Computed values

We ran r2SCAN ΔSCF on r2SCAN+rVV10 geometries on a surface Al atom (bonded to 3 N, and to Cl of the adsorbate; 1.7 Å below the adsorbate-free surface's top heavy atom; one of 2 alike) beside intact adsorbed HfCl4 on AlN(0001) with a 3:4 ratio of adsorbed F to top-layer Al (θ = 1.00 nm⁻²) (remark: its lab check passed, but had no case like this; the slab has an unscreened polarization field; a bond of the surface opens) and found that its Al 2p3/2 XPS shift due to final-state effects, measured from the substrate's own peak is 0.07 eV.